Simulation summary

Formula	Space group	System	measured	Theory	Remark	Calculated energy band gap [eV]
WSi2	P6422	on the lattice of MnSi2	WSi2 (hexagonal, P6222): band gap 0.4 eV (film, from temperature dependence of resistivity, resistivity versus temperature)	HSE06	-	0.44
Ta3N5	Cmcm	+1.5% biaxial strain in the (010) plane	-	HSE06	-	2.03
ZnBeS<sub>2</sub>	#26	-	-	PBEsol	-	3.12
V<sub>2</sub>RbCsN<sub>4</sub>	#216	-1% uniaxial strain along [110]	-	AM05	-	0.51
VK<sub>2</sub>I<sub>3</sub>F	#71	-	-	optB88-vdW	-	0.00
Sr3Al2SnGe	Imm2	-	-	HSE06	-	0.00
Ga<sub>3</sub>Os	#136	-	-	Hartree-Fock+SOC	-	5.70
AlIn<sub>3</sub>Se<sub>6</sub>	#146	-1.5% biaxial strain in the (0001) plane	-	PBEsol	-	0.00
Pb<sub>4</sub>GeSe<sub>3</sub>Te<sub>2</sub>	#160	on the lattice of Pb4SnSe3Te2	-	HSE06	doubtful: the cells may differ in a second way, such as a distortion that only some of them made, so their differences needn't come from the stated change	1.03
Al<sub>2</sub>O<sub>3</sub> (alumina)	#36	+1% biaxial strain in the (001) plane	unstrained Al2O3 (phase not stated): band gap 8.86 eV	LDA	-	4.10
In<sub>2</sub>LiSbS<sub>2</sub>	#119	on the lattice of LiIn2AsS2	-	HSE06	-	0.73
LaTeO	#139	-	-	HSE06	-	1.22
SnGeTiO<sub>6</sub>	#149	on the lattice of SnGeSiO6	-	revPBE0	-	5.51
LaAuZnGa2	I-4m2	-	-	PBEsol	-	0.00
B<sub>2</sub>NP	#122	+2% uniaxial strain along [100], other dimensions held	-	HSE06	-	3.18
Pb<sub>3</sub>SiO<sub>8</sub>	#71	-	-	B3LYP+SOC	-	0.95